Calculated properties

Calculations on Si nitride Si-N scission by H₃PO₄ (SiF₃-NHSiH₃ cluster, aqueous phase) (no additional explicit waters, 1 M etchant, associative pathway) with LC-ωPBE-D3(BJ)/SMD//B3LYP-D4 (remark: this method missed its lab check) yield a reactant-complex free energy at 25 °C, referenced to the free reactants of 21.2 kJ mol⁻¹, a ΔG for forming the first intermediate, an adduct, from the separate reactants at 25 °C of 14.7 kJ mol⁻¹, a free energy of the hydrogen-transfer transition state TS2 with respect to the isolated reactants at 25 °C of 22.7 kJ mol⁻¹, a ΔG of the second intermediate vs. separated reactants (adduct, 25 °C) of -17.3 kJ mol⁻¹, a Gibbs free energy of TS3 (Si-N bond cleavage and H transfer) relative to the separated reactants at 25 °C of 24.2 kJ mol⁻¹ and a ΔG of the product complex vs. separated reactants (25 °C) of -25.3 kJ mol⁻¹.
Calculations on rupture of the silicon–oxygen bond of the low-k organosilicate model compound Si(CH₃)₂(OH)-OSiH₃ by the combined action of H₃PO₄ and H₃O⁺ in an aqueous medium (3 additional explicit water molecules, 1 M preassociated etchant, direct pathway without adduct formation) with r2SCAN-D4/SMD//B3LYP-D4 (remark: this method missed its lab check) yield a reactant-complex free energy at 25 °C, referenced to the free reactants of 17.2 kJ mol⁻¹, a G(TS) − G(separated reactants) at 25 °C for forming Si-O, breaking Si-O and transferring 2 H of 85.5 kJ mol⁻¹ and a ΔG of the product complex vs. separated reactants (25 °C) of 24.2 kJ mol⁻¹.
Calculations on aqueous HCl-assisted H₂O₂ oxidation of the Si-H bond of SiH₂(GeH₃)-H, a cluster model for SiGe (3 extra explicit H2O, preassociated etchant at 1 mol/L, concerted oxidation) with LC-ωPBE-D3(BJ)/SMD//B3LYP-D4 (remark: this method missed its lab check) yield a reactant-complex free energy at 25 °C, referenced to the free reactants of 29.9 kJ mol⁻¹, a ΔG‡ (separated-reactant reference), Si-O and H-O formation with Si-H and O-O rupture and H transfer, 25 °C of 164.4 kJ mol⁻¹ and a ΔG of the product complex vs. separated reactants (25 °C) of -405.4 kJ mol⁻¹.
Calculations on F⁻ attack on a ScCl₂(H₂O)-NHSc(OH)₂(H₂O) cluster representing ScN with Sc–N bond rupture in aqueous medium (3 additional explicit H₂O, etchant at 1 mol L⁻¹, path starting with binding of the new group at the metal center) with r2SCAN-D4/SMD//B3LYP-D4 (remark: this method missed its lab check; includes the metal's uptake of water; the metal may hold too few waters; forms with a further bridge, which can be much lower, were left out) yield a reactant-complex free energy at 25 °C, referenced to the free reactants of -84.2 kJ mol⁻¹, a ΔG of TS1 for Sc-F bond formation at 25 °C with respect to the separate reactants of -55.4 kJ mol⁻¹, a ΔG(INT) relative to isolated reactants (bond unbroken, new metal-bound group other than H₂O, T = 25 °C) of -110.7 kJ mol⁻¹, a relative Gibbs energy of TS2 (Sc-N cleavage and H transfer, 25 °C, separated reactants = 0) of -60.0 kJ mol⁻¹ and a ΔG of the product complex vs. separated reactants (25 °C) of -171.2 kJ mol⁻¹.
With ωB97M-V/SMD//B3LYP-D4, we obtain for the oxidation of the Ge–Si bond in SiGe (modeled by the cluster GeH(SiH₃)₂-SiH₃) by H₂O₂ combined with NH₃ in aqueous solution (stepwise oxidation mechanism, with 3 additional explicit waters, etchant as a preformed complex at 1 M) (remark: this method missed its lab check) a reactant-complex free energy at 25 °C, referenced to the free reactants of 32.4 kJ mol⁻¹, a ΔG of TS1 for Si-O bond formation at 25 °C with respect to the separate reactants of 60.5 kJ mol⁻¹, a ΔG (separated reactants → intermediate, bond uncleaved, T = 25 °C) of 52.2 kJ mol⁻¹, a Gibbs energy of the second transition state relative to the separated reactants (Ge-O forms, Ge-Si breaks, O-O breaks and 2 H transfers, 25 °C) of 77.7 kJ/mol and a ΔG of the product complex vs. separated reactants (25 °C) of -380.7 kJ mol⁻¹.
With PBE0-D3(BJ)/SMD//B3LYP-D4, we obtain for Hf-O bond cleavage in the Hf(OH)₃-OY(OH)₂(H₂O) cluster model of doped or mixed HfO₂ by HF in aqueous solution (3 additional explicit H₂O, etchant at 1 mol L⁻¹, path starting with binding of the new group at the metal center) (remark: this method missed its lab check; includes the metal's uptake of water; the metal may hold too few waters; forms with a further bridge, which can be much lower, were left out) a reactant-complex free energy at 25 °C, referenced to the free reactants of -101.9 kJ mol⁻¹, a relative Gibbs energy of TS2 (Hf-O cleavage and H transfer, 25 °C, separated reactants = 0) of -79.2 kJ mol⁻¹ and a ΔG of the product complex vs. separated reactants (25 °C) of -111.1 kJ mol⁻¹.
With ωB97M-V/C-PCM//B3LYP-D4, we obtain for aqueous Mo-O scission with H₂SO₄ as the etching species (MoO₂(OH)-OMoO₂OH cluster for MoO₃) (3 extra explicit H2O, [preassociated etchant] = 1 M, via initial coordination of the entering group to the metal) (remark: this method missed its lab check; includes the metal's uptake of water; the metal may hold too few waters; forms with a further bridge, which can be much lower, were left out) a reactant-complex free energy at 25 °C, referenced to the free reactants of -15.3 kJ mol⁻¹, a ΔG of TS1 for Mo-O bond formation at 25 °C with respect to the separate reactants of -27.4 kJ mol⁻¹, a relative free energy ΔG of IM1 at 25 °C (bond still intact, new ligand other than water at the metal centre, separated reactants taken as zero) of -43.4 kJ mol⁻¹, a free energy of the hydrogen-transfer transition state TS2 with respect to the isolated reactants at 25 °C of -14.0 kJ mol⁻¹, a ΔG(IM2) relative to isolated reactants (bond unbroken, new metal-bound group other than H₂O, T = 25 °C) of -13.4 kJ mol⁻¹ and a ΔG(TS3, Mo–O cleavage) vs. separated reactants at 25 °C of 7.2 kJ mol⁻¹.
With LC-ωPBE-D3(BJ)/SMD//B3LYP-D4, we obtain for the aqueous HF + H₃PO₄ etch step that breaks the Si-N bond of the SiCN model cluster Si(CH₂SiH₃)(OH)₂-NHSiH₃ (1 M pre-complexed etchant, +3 explicit H2O, associative route) (remark: this method missed its lab check) a reactant-complex free energy at 25 °C, referenced to the free reactants of 22.3 kJ mol⁻¹, a G_rel of the Si–F bond-forming, H-transfer transition state TS1 (25 °C, zero at separated reactants) of 46.5 kJ mol⁻¹, a ΔG_IM relative to the sum of the isolated reactants (adduct intermediate, T = 25 °C) of -7.0 kJ mol⁻¹, a G(TS2) − G(separated reactants) for the Si–N bond-breaking step at 25 °C of 3.9 kJ mol⁻¹ and a ΔG of the product complex vs. separated reactants (25 °C) of -53.1 kJ mol⁻¹.
Calculations on the aqueous cleavage of the Si-O bond of Si(OH)F2-OSiH3 (a cluster model of SiO2) by H3PO4 (4 further explicit waters, etchant at 1 mol/L, associative path) with r2SCAN-D4/SMD//B3LYP-D4 (remark: this method missed its lab check) yield a reactant-complex free energy at 25 °C, referenced to the free reactants of 6.1 kJ mol⁻¹, a ΔG of TS1 for Si-O bond formation at 25 °C with respect to the separate reactants of 29.0 kJ mol⁻¹, a ΔG for forming the first intermediate, an adduct, from the separate reactants at 25 °C of 8.3 kJ mol⁻¹, a ΔG of the second intermediate vs. separated reactants (adduct, 25 °C) of 33.7 kJ mol⁻¹, a ΔG(TS3, Si–O cleavage) vs. separated reactants at 25 °C of 43.9 kJ mol⁻¹ and a ΔG of the product complex vs. separated reactants (25 °C) of 24.4 kJ mol⁻¹.
Calculations on aqueous Hf–N bond cleavage by H2O in HfF₃-NHHf(OH)₃ (oxidized Hf nitride surface cluster) (hydrolysis in pure water, 3 additional explicit water molecules) with r2SCAN-D4/SMD//B3LYP-D4 (remark: this method missed its lab check; includes the metal's uptake of water; the metal may hold too few waters; forms with a further bridge, which can be much lower, were left out) yield a reactant-complex free energy at 25 °C, referenced to the free reactants of -195.4 kJ mol⁻¹, a Gibbs energy of activation Δ‡G from separated reactants (hafnium–nitrogen bond cleavage, T = 25 °C) of -138.2 kJ mol⁻¹ and a ΔG of the product complex vs. separated reactants (25 °C) of -231.0 kJ mol⁻¹.
Calculations on the aqueous cleavage of the Hf-O bond of Hf(OH)3-OZr(OH)3 (a cluster model of doped or mixed HfO2) by acid hydrolysis with H3O⁺ (hydrolysis reaction, 3 additional explicit waters, etchant concentration 1 mol/L) with ωB97M-V/C-PCM//B3LYP-D4 (remark: this method missed its lab check; includes the metal's uptake of water; the metal may hold too few waters; forms with a further bridge, which can be much lower, were left out) yield a reactant-complex free energy at 25 °C, referenced to the free reactants of -171.6 kJ mol⁻¹ and a Gibbs energy of activation Δ‡G from separated reactants (hafnium–oxygen bond cleavage, T = 25 °C) of -95.4 kJ mol⁻¹.
With LC-ωPBE-D3(BJ)/SMD//B3LYP-D4, we obtain for the breaking of the Sn-O bond in a cluster model of SnO₂, SnF₃-OSn(OH)₃, on reaction with HF₂⁻ in the aqueous phase (3 additional explicit H₂O, etchant at 1 mol L⁻¹, path starting with binding of the new group at the metal center) (remark: this method missed its lab check; includes the metal's uptake of water; the metal may hold too few waters; forms with a further bridge, which can be much lower, were left out) a reactant-complex free energy at 25 °C, referenced to the free reactants of -162.1 kJ mol⁻¹, a G_rel of the Sn–F bond-forming, H-transfer transition state TS1 (25 °C, zero at separated reactants) of -111.7 kJ mol⁻¹, a relative free energy ΔG of IM1 at 25 °C (bond still intact, new ligand other than water at the metal centre, separated reactants taken as zero) of -197.2 kJ mol⁻¹, a Gibbs energy of the second transition state relative to the separated reactants (Sn-F forms, Sn-O breaks and H transfer, 25 °C) of -117.7 kJ/mol, a ΔG(IM2) relative to isolated reactants (bond unbroken, new metal-bound group other than H₂O, T = 25 °C) of -211.9 kJ mol⁻¹ and a ΔG(TS3, Sn–O cleavage) vs. separated reactants at 25 °C of -125.6 kJ mol⁻¹.
Calculations on aqueous Si–H bond cleavage in SiH₃-H by H2O with the assistance of H₃PO₄ (3 more waters included explicitly, 1 mol dm⁻³ etchant, proceeds directly with no adduct) with r2SCAN-D4/SMD//B3LYP-D4 (remark: this method missed its lab check) yield a reactant-complex free energy at 25 °C, referenced to the free reactants of 27.6 kJ mol⁻¹, a free energy barrier measured from the isolated reactants at 25 °C for forming Si–O and breaking Si–H with 4 H transfers of 109.3 kJ mol⁻¹ and a ΔG of the product complex vs. separated reactants (25 °C) of -36.7 kJ mol⁻¹.
With ωB97M-V/SMD//B3LYP-D4, we obtain for H₃O⁺-mediated W–O bond hydrolysis in WO₂(OH)–OWO₂OH (WO₃ cluster model) in aqueous solution (hydrolysis reaction, 6 additional explicit waters, etchant concentration 1 mol/L) (remark: this method missed its lab check; includes the metal's uptake of water; the metal may hold too few waters; forms with a further bridge, which can be much lower, were left out) a reactant-complex free energy at 25 °C, referenced to the free reactants of -53.0 kJ mol⁻¹, a Gibbs energy of activation Δ‡G from separated reactants (tungsten–oxygen bond cleavage, T = 25 °C) of -3.9 kJ mol⁻¹ and a ΔG of the product complex vs. separated reactants (25 °C) of -23.8 kJ mol⁻¹.
Calculations on NH₄⁺-assisted cleavage by F⁻ of the Ge–Si bond in a GeH(SiH₃)₂-SiH₃ cluster representing SiGe in water (3 additional explicit water molecules, 1 M preassociated etchant, direct pathway without adduct formation) with ωB97M-V/C-PCM//B3LYP-D4 (remark: this method missed its lab check) yield a reactant-complex free energy at 25 °C, referenced to the free reactants of 39.7 kJ mol⁻¹, a Gibbs energy of the first transition state relative to the separated reactants (Ge-F forms, Ge-O forms and Ge-Si breaks, 25 °C) of 177.7 kJ/mol, a relative Gibbs energy ΔG of the intermediate (bond cleaved, incoming group bound to the central atom, 25 °C, separated reactants as zero) of 172.6 kJ mol⁻¹, a free energy of the hydrogen-transfer transition state TS2 with respect to the isolated reactants at 25 °C of 170.6 kJ mol⁻¹ and a ΔG of the product complex vs. separated reactants (25 °C) of 53.1 kJ mol⁻¹.
Calculations on the aqueous cleavage of the Ta-O bond of TaO(OH)2-OTaO(OH)2 (a cluster model of Ta2O5) by HF (6 further explicit waters, etchant at 1 mol/L, a path on which the metal first binds the new group) with PBE0-D3(BJ)/SMD//B3LYP-D4 (remark: this method missed its lab check; includes the metal's uptake of water; the metal may hold too few waters; forms with a further bridge, which can be much lower, were left out) yield a reactant-complex free energy at 25 °C, referenced to the free reactants of -79.5 kJ mol⁻¹, a ΔG_TS1 vs. isolated reactants (Ta–F bond making plus 2 H transfers, T = 25 °C) of -52.9 kJ mol⁻¹, a relative free energy ΔG of IM1 at 25 °C (bond still intact, new ligand other than water at the metal centre, separated reactants taken as zero) of -112.2 kJ mol⁻¹, a free energy of the hydrogen-transfer transition state TS2 with respect to the isolated reactants at 25 °C of -71.1 kJ mol⁻¹, a ΔG(IM2) relative to isolated reactants (bond unbroken, new metal-bound group other than H₂O, T = 25 °C) of -89.6 kJ mol⁻¹ and a ΔG(TS3, Ta–O cleavage) vs. separated reactants at 25 °C of -55.1 kJ mol⁻¹.